Calculated properties

amorphous SiO2 with 4.1×10¹⁴ OH/cm², RuO4 adsorbed on a full inhibitor layer of trimethoxy(propyl)silane (bound by Si(nPr)(OMe)3 + H* → SiC5H13O2* + CH4O; 2.8 per nm²), less one molecule per cell,, surface cell area 1.45 nm² by transition-state theory on r2SCAN+rVV10 (remark: not checked against measurements; one patch of a glass that a learned potential made; the slab has a lower form; with estimated vibrations) => Arrhenius activation energy of molecular desorption at 250 °C 0.57 eV, log₁₀ of the Arrhenius prefactor for desorption of the intact molecule, in s⁻¹, at 250 °C 15.4, common logarithm of k_des in s⁻¹ for the molecularly adsorbed species leaving intact at 150 °C 8.6, common logarithm of k_des in s⁻¹ for the molecularly adsorbed species leaving intact at 250 °C 9.9, common logarithm of k_des in s⁻¹ for the molecularly adsorbed species leaving intact at 350 °C 10.8
amorphous-phase InGaZnO4, O atom (of a hydroxyl; neighbours Ga at 1.90 Å (which has 4 O), In at 2.29 Å (5 O); H at 0.985 Å; 0.98 Å from the defect) at interstitial H (charge +1; as a hydroxyl; nearest metals Ga at 2.4 Å, Zn at 2.5 Å, In at 2.7 Å, Ga at 2.8 Å and In at 3.1 Å) by HSE06 on r2SCAN geometries (remark: such values missed their lab check; a learned potential made the glass) => NQCC C_Q for ¹⁷O 6.28 MHz, η (EFG) 0.49
the reaction AlH3(N(CH3)3)* → AlH2(N(CH3)3)* + H* on Ru(0001) precovered with 13.8 Al per nm², 1.02 nm² cell by harmonic transition-state theory on optB88-vdW//rev-vdW-DF2 (remark: the same calculation in rev-vdW-DF2 missed its lab check on clean surfaces' barriers; an adsorbed state may be short-lived; the surface itself rearranges; no saddle, as the path falls straight to the products; may be too fast, as any rise to the separated fragments isn't counted; further bonds break past the saddle) => lg(k_fwd/s⁻¹) at 200 °C 11.2, lg(k_fwd/s⁻¹) at 300 °C 11.6, lg(k_fwd/s⁻¹) at 400 °C 11.8